DFT results

We ran r²SCAN on a 2D sheet of Ga₂Te₃ (fixed In₂Te₃ cell) and found that its work function φ is 5.59 eV.